At the optB88-vdW//rev-vdW-DF2 level, the reaction H2O* → OH* + H* on Rh(211) precovered with 1.7 hfac per nm² (1.78 nm² cell, hfac: hexafluoroacetylacetonate) (remark: the same calculation in rev-vdW-DF2 missed its lab check on clean surfaces' barriers; the layer rearranges into a lower form than its reference; the layer has a lower arrangement that the search missed; counts from the reactant's rearranged layer; the search may have missed a lower arrangement of the layer) shows an activation barrier from the adsorbed reactant of 1.13 eV.
At the r2SCAN with HSE06 band edges level, a Ni dopant on a Nb site in rhombohedral LiNbO$_{3}$ in R3c, rhombohedral (remark: less sure for a partly filled d or f shell; the host's gap is unsure; this method missed its lab check) shows a transition level above valence band (+2/+1) of 1.33 eV, a transition level below conduction band (+2/+1) of 3.70 eV, a transition level above valence band (+1/-1) of 1.58 eV and a transition level below conduction band (+1/-1) of 3.45 eV.
At the PBEsol ΔSCF on r2SCAN+rVV10 geometries level, a C atom (in C2H6N; bonded to 3 H and N; one of 2 alike) of reacted ZrCp(NMe2)3 (split into C9H17FN2Zr (with F from the slab, on F) and C2H6N (on Si)) on F-terminated Si(100)-(2×1) (one F per dimer atom) (at a coverage of 0.85/nm²) (remark: its lab check passed, but had no case like this; other products may be lower) shows a core-level C 1s binding energy (from the vacuum level of the adsorbate-free surface, calibrated to one measured line) of 290.95 eV.
According to DFT-r2SCAN, amorphous Cu$_{50}$Zr$_{50}$ with one added Ti atom (optimized from starting points in the largest free-volume pockets, avg. over sites) (remark: this method missed its lab check; a learned potential made the glass; single hops understate the barrier to diffusion) has a barrier of the easiest single hop of 0.70 eV.
According to LAK on r2SCAN geometries, InGaZnO$_{4}$ (space group R3m) with 4% Ti substitution on the Zn sublattice (4.9×10²⁰ cm⁻³) (crystalline, separate Ga and Zn layers, periodic dopants (q = 0), undoped r2SCAN cell, w/o SOC) (remark: the same calculation in HSE06 missed its lab check) has a rise of the absorption edge (undoped host with as many electrons in rigid bands) of 1.119 eV, an optical effective mass (undoped host with as many electrons in rigid bands) of 0.417 m_e and a unscreened plasma energy (undoped host with as many electrons in rigid bands) of 1.80 eV.
According to r2SCAN with half a core hole, a hydroxyl's O at interstitial H (charge +1) in amorphous In-Ga-Zn oxide (In:Ga:Zn = 2:1:2) (remark: such values missed their lab check; a learned potential made the glass; some sites aren't minima in HSE06; some sites include a lasting rearrangement of the glass) has an onset of the O K-edge absorption (where the cross-section reaches 0.25 Mb, with 1 eV broadening, calibrated to ZnO's measured peak, mean over 28 sites) of 533.53 eV, an onset of the O K-edge absorption (where the cross-section reaches 0.25 Mb, with 1 eV broadening, calibrated to ZnO's measured peak, lowest of 28 sites) of 532.49 eV, an onset of the O K-edge absorption (where the cross-section reaches 0.25 Mb, with 1 eV broadening, calibrated to ZnO's measured peak, highest of 28 sites) of 534.80 eV, a scatter (1σ) of the onset of the O K-edge absorption (over 28 sites) of 0.64 eV, an onset of the O K-edge absorption (where the cross-section reaches 0.25 Mb, with 1 eV broadening, calibrated to ZnO's measured peak, mean over the 4 sites where it's bonded to 2 In) of 532.86 eV and an onset of the O K-edge absorption (where the cross-section reaches 0.25 Mb, with 1 eV broadening, calibrated to ZnO's measured peak, mean over the 3 sites where it's bonded to 2 In and 1 Ga) of 533.16 eV.
According to PW6B95-D3(BJ)//ωB97X-D3(BJ), the vapor-phase oxidative addition (OA) step Pt(CH$_{2}$CHCH$_{2}$)$_{2}$ + SiHCl$_{3}$ → PtH(CH$_{2}$CHCH$_{2}$)$_{2}$(SiCl$_{3}$) (remark: the same calculation in ωB97M-V missed its lab check on activation energies) has an activation enthalpy at 298 K (from separated reactants, singlet path) of 30.6 kJ/mol.
According to DFT-PBEsol, the band of the symmetric N-C stretch of CH3 bonded to N (2 modes per cell) at the reacting site after the step O-H* + Mo(NMe2)4 → O-Mo(NMe2)3* + HNMe2 on α-cristobalite SiO$_{2}$(101) with a single-silanol density of 4.9 nm⁻² (lateral cell size 1.6 nm²) (remark: not checked against measurements; the product may have lower forms) has an infrared intensity (per cell, field normal to the surface) of 4.1 km/mol.